First-principles data

| crystal | symmetry | method | energy of mixing from SiGe and SnGe in the F-43m structure [meV/atom] |
|---|---|---|---|
| SnSi3Ge4 | P-43m | r2SCAN+SOC | 41.60 |